At the HSE06 level, the (11-20) facet of HgZn3STe3 (P3m1) (8.5 Å film) shows a VBM depth below vacuum of 5.7 eV.

According to HSEsol, the (1 0 0) facet of CsAuH3 (I4/mmm) (12.5 Å film) has a calculated bandgap of 4.0 eV.

According to revTPSS, a neutral V_Te center (site 1 of 4) in a sheet of Sb4SSeTe4 (20-atom cell, from the pure elements) (remark: doubtful: it includes the strain energy of another functional's geometry) has a formation energy E_f of 1.5 eV.

According to PBEsol, Li substituting for Fe in Fe (Fm-3m) (1 in 27) (remark: doubtful) has a unit cell dimension a of 3.433 Å, an average bond length at the dopant site (12 nearest neighbors) of 2.480 Å and a relative change in mean atomic volume of 2.551 %.

At the r2SCAN+rVV10 level, a neutral Rh-on-Ni antisite in Hf3Rh3Ni2B (P-62m) (27-atom cell) shows a mean density of states in a window of roughly ±0.4 eV centred on EF of 0.439 states/eV per atom.

According to r²SCAN, a neutral V_Sb center in Hf3Pd4Bi2Sb2 (Fmm2) (33-atom cell, from the pure elements) has a formation energy E_f of 4.3 eV.

At the r²SCAN level, V2CS (R-3m) shows a unit cell dimension a of 3.106 Å and a cell parameter along the c axis of 16.41 Å.

According to PBEsol, tristrontium diarsenide (P-3m1) has an incompressibility of 36 GPa.

At the r²SCAN level, Al substituting for Fe in FeIr4 (C2/m) (1 in 6) shows a mean density of states in a window of roughly ±0.4 eV centred on EF of 0.747 states/eV per atom, a spin polarization near the Fermi level of 1.27 %, a net spin magnetization integrated over the cell of 3.572 Bohr magnetons and a maximum local spin moment of 3.234 Bohr magnetons.

At the rVV10 level, a neutral Hf interstitial in Hf2NbS3Te3 (P3m1) (36-atom cell, from the pure elements) shows a formation energy E_f of -1.2 eV.

According to MACE-MPA-0 (machine-learned potential), V4Pd3 (P6/mmm) has a C44 of 47.84 GPa, a Γ-point frequency of the computational cell's topmost phonon branch of 328.7 cm⁻¹, a ν (Hill average) of 0.303, a longitudinal wave velocity of the polycrystalline aggregate of 5.676 km s⁻¹, an isotropic aggregate VS of 3.018 km s⁻¹ and a Debye temperature from elastic constants of 409.8 K.

At the r2SCAN+rVV10 level, a neutral V_Pb center in RbPb2Br5 (I4/mcm) (32-atom cell) shows a calculated energy gap between occupied and unoccupied states of 1.455 eV.